{"formula": "PtAg4Zn5", "sg": "#123", "xc": "DFT-r2SCAN", "Drude plasma frequency [eV]": 7.99, "rms electron group velocity at EF [×10⁵ m/s]": 12.7, "product of resistivity and mean free path [×10⁻¹⁶ Ω m²]": 10.1, "minimum plasma frequency [eV]": 7.76, "max. plasma freq. [eV]": 8.43, "resistivity–mean free path product along the best axis [×10⁻¹⁶ Ω m²]": 10.1}